Simulation summary

| Formula | System | Functional | Remark | ¹⁷O C_Q [MHz] | Asymmetry parameter η of the electric field gradient tensor |
|---|---|---|---|---|---|
| non-crystalline InGaZnO4 | O atom (bonded to 2 In, 1 Ga and 1 Zn; 3.76 Å from the defect) at interstitial H (charge -1; as a hydroxyl; nearest metals Ga at 2.6 Å, Zn at 2.6 Å, Zn at 2.7 Å, In at 3.0 Å and Ga at 3.2 Å) | DFT (r2SCAN) | such values missed their lab check; a learned potential made the glass; it may ionize in a larger cell; metals trap two of the electrons, and in HSE06 such forms are almost never as stable as charge +1; includes a lasting rearrangement of the glass | -2.80 | 0.38 |